Simulation summary

1. Al3Ru2 [I4/mmm], B bound to the Al vacancy, most stable of the nonequivalent Al vacancy sites: PBEsol on rescaled r2SCAN geometries (remark: not checked against measurements) log₁₀(N_vac/N_host) for a trapped B fraction of 0.5 at T = 100 °C -40.4, log₁₀(N_vac/N_host) for a trapped B fraction of 0.5 at T = 400 °C -22.7, log₁₀(N_vac/N_host) for a trapped B fraction of 0.5 at T = 800 °C -14.5
2. NbC (niobium(IV) carbide) [Fm-3m], B bound to the C vacancy: PBEsol on rescaled r2SCAN geometries (remark: not checked against measurements) log₁₀(N_vac/N_host) for a trapped B fraction of 0.5 at T = 100 °C -41.2, log₁₀(N_vac/N_host) for a trapped B fraction of 0.5 at T = 400 °C -22.6, log₁₀(N_vac/N_host) for a trapped B fraction of 0.5 at T = 800 °C -14.0
3. Fe (elemental iron) [Im-3m], B bound to a monovacancy, FM spin configuration: RPBE (remark: not checked against measurements) log₁₀(N_vac/N_host) for a trapped B fraction of 0.5 at T = 100 °C -29.5, log₁₀(N_vac/N_host) for a trapped B fraction of 0.5 at T = 400 °C -16.8, log₁₀(N_vac/N_host) for a trapped B fraction of 0.5 at T = 800 °C -11.0